Computed values

DFT-LDA run on Hf2SSe3 (P2/m) (remark: doubtful: it includes the strain energy of another functional's geometry) finished: ΔH_f = -1.4 eV per atom
BEEF-vdW run on CdSn5TeS5 (Cm) (remark: doubtful: it includes the strain energy of another functional's geometry) finished: ΔH_f = -0.4 eV per atom
DFT-LDA run on In6Ga2Te6SeS (P1) (remark: doubtful: it includes the strain energy of another functional's geometry) finished: ΔH_f = -0.3 eV per atom
BEEF-vdW run on Cd4S3Se (C2/m) (remark: doubtful: it includes the strain energy of another functional's geometry) finished: ΔH_f = -0.5 eV per atom
MS0 run on Rb4SSe (P4/mmm) (remark: doubtful: it includes the strain energy of another functional's geometry) finished: ΔH_f = -1.2 eV per atom
r2SCAN+rVV10 run on In3Ga2As2Sb3 (I-4m2) finished: ΔH_f = -0.2 eV per atom
r2SCAN+rVV10 run on Ni3GeSi2 (P21/m) finished: ΔH_f = -0.3 eV per atom
r2SCAN meta-GGA run on CSnY2 (P63/mmc) finished: ΔH_f = -0.7 eV per atom
MS-B86bl run on Zr2TiIr2In3 (Amm2) (remark: doubtful: it includes the strain energy of another functional's geometry) finished: ΔH_f = -0.6 eV per atom
DFT (PBEsol) run on AcNaPb2S2Se2 (Imm2) finished: ΔH_f = -1.1 eV per atom
SevenNet-0 (machine-learned potential) run on LaLu2AlO6 (Pmn21) finished: ΔH_f = -3.3 eV per atom
r2SCAN+D3(BJ) run on B2F8Mg (C2/m), 2D form, 1 layer thick finished: ΔH_f = -3.3 eV per atom
RPA@r2SCAN run on Al3AsBP3 (Cm) finished: ΔH_f = -0.6 eV per atom
HSE06 hybrid DFT run on Cr3Cs2RbSe6 (Cm) finished: ΔH_f = -1.0 eV per atom
PET-OMat-S (machine-learned potential) run on CoGeTiZr (Pmc21) finished: ΔH_f = -0.5 eV per atom
OFR2 run on magnesium tungstate (C2/c), 2D form, 1 layer thick (remark: doubtful: it includes the strain energy of another functional's geometry) finished: ΔH_f = -2.4 eV per atom
optB88-vdW run on Ge7Mn2Y3 (Cmmm) (remark: doubtful: it includes the strain energy of another functional's geometry) finished: ΔH_f = -0.5 eV per atom
HSE06 hybrid DFT run on Ag6Cu3Pd3Sn4 (Cm) (remark: doubtful: it includes the strain energy of another functional's geometry) finished: ΔH_f = -0.2 eV per atom
HSE06 hybrid DFT run on Mg4Se4SnTe (Cm) finished: ΔH_f = -1.1 eV per atom
PET-OMAD-S (machine-learned potential) run on platinum diselenide (Pnma) finished: ΔH_f = -0.4 eV per atom
vdW-DF run on Ni2V3 (I4/mmm) (remark: doubtful: it includes the strain energy of another functional's geometry) finished: ΔH_f = -0.1 eV per atom
mBEEF run on AlGe2LaTi (I-4m2) (remark: doubtful: it includes the strain energy of another functional's geometry) finished: ΔH_f = -0.6 eV per atom
SG4 run on YZrB4 (P6/mmm) (remark: doubtful: it includes the strain energy of another functional's geometry) finished: ΔH_f = -0.9 eV per atom
PET-OMat-S (machine-learned potential) run on Zr10Ga3Bi3 (P-62m) finished: ΔH_f = -0.4 eV per atom
optB88-vdW run on Ga3RhSc4 (P4/mmm) (remark: doubtful: it includes the strain energy of another functional's geometry) finished: ΔH_f = -0.7 eV per atom
r2SCAN meta-GGA run on AsAuBi2 (R3m) finished: ΔH_f = 0.1 eV per atom
rMS-RPBEl run on Zr4S3OH4Br4 (R3m) (remark: doubtful: it includes the strain energy of another functional's geometry) finished: ΔH_f = -1.3 eV per atom
optB88-vdW run on AgAuBr6Cs2 (I4/mmm) finished: ΔH_f = -1.4 eV per atom
rev-vdW-DF2 run on GeNiZr (P4/nmm) (remark: doubtful: it includes the strain energy of another functional's geometry) finished: ΔH_f = -0.8 eV per atom
PET-OMat-S+D3(BJ) (machine-learned potential) run on YHfCoAs2 (P63mc) finished: ΔH_f = -1.1 eV per atom
optPBE-vdW run on SiSb2Te4 (R-3m) finished: ΔH_f = 0.0 eV per atom
vdW-DF2 run on Sb2Zn (P21/c) (remark: doubtful: it includes the strain energy of another functional's geometry) finished: ΔH_f = 0.0 eV per atom